Computed values

r2SCAN+D3(BJ) gives selenium (space group P3121) ([11-20] axis strained uniaxially by +2%) an electron band mass of 0.22 m0.

DFT (PBE) gives Hg2AsF (space group P-6m2) a DOS near EF (about ±0.2 eV) of 0.279 states/eV per atom and a mean Fermi velocity ⟨vF⟩ of 5.892 10⁵ m/s.

mBJ predicts that ordered Sn0.75Ge0.25Se (space group Imma) has a calculated E_gap of 0.73 eV.

AM05 gives NiMnCo2Fe2 (space group P4/mmm) a total magnetic moment per atom of 2.16 Bohr magnetons per atom.

SevenNet-0 (machine-learned potential) predicts that CuBa2S3 (space group P-6) has a minimum optical phonon frequency ω_min at the Γ point (imaginary modes negative) of 46.73 1/cm.

revPBE+D3(BJ) predicts that CdI2-type magnesium iodide (+2% biaxial strain in (0001), no Poisson relaxation) has a calculated E_gap of 3.52 eV.

DFT (PBEsol) gives cubic antiperovskite Ba3NSb (remark: without LO-TO splitting) an ω_max(Γ) of 112 1/cm.

PET-OMAD-S (machine-learned potential) predicts that TeSe (space group P4/mmm) (-2.25% strain along [110], no Poisson relaxation) has a minimum optical phonon frequency ω_min at the Γ point (imaginary modes negative) of 93.37 1/cm.

DFT (PBE) gives CdZn3Se3Te (space group Pmm2) a longest center-to-vertex distance in the Se coordination polyhedron of 2.673 Å.

DFT (PBE) gives GaV2Sm6 (space group Immm) a V/N of 27.4 Å^3/atom.

CHGNet 0.3.0 (machine-learned potential) gives LaCsNF (space group R3m) a V/N of 23.0 Å^3/atom.

SevenNet-l3i5+D3(BJ) (machine-learned potential) predicts that H4CaMgO4 (space group C2/m) has a B0 of 54 GPa.

SCAN gives LuAlO3 (space group I4/mcm) (remark: doubtful: it includes the strain energy of another functional's geometry) a formation energy of -3.66 eV/atom.

DFT (LDA) predicts that a sheet of ZnCl2 has a calculated smallest direct gap of 4.642 eV.

PBE+D3(BJ) predicts that ordered MgCl1.5Br0.5 (space group P3m1) has an electron band mass of 0.36 m0.

SevenNet-0 (machine-learned potential) predicts that Zn3Sr2As2O2 (space group I4/mmm) has a minimum optical phonon frequency ω_min at the Γ point (imaginary modes negative) of 34.43 1/cm.